{"compound": "Nb6C3N", "space_group": "R3", "method": "MACE-MPA-0 (machine-learned potential)", "remark": "without LO-TO splitting", "highest-frequency Γ mode without LO–TO splitting [1/cm]": 572}
{"compound": "Cd1 Li2 Se4 Sn1", "space_group": "I-42m, #121", "method": "DFT-r2SCAN", "remark": "without LO-TO splitting", "highest-frequency Γ mode without LO–TO splitting [1/cm]": 348}
{"compound": "Heusler FeCo2Sn", "space_group": "Fm-3m, #225", "method": "DFT (LDA)", "remark": "without LO-TO splitting", "highest-frequency Γ mode without LO–TO splitting [1/cm]": 245}
{"compound": "BaSrPb2O6", "space_group": "Imm2", "method": "DFT-PBEsol", "remark": "without LO-TO splitting", "highest-frequency Γ mode without LO–TO splitting [1/cm]": 592}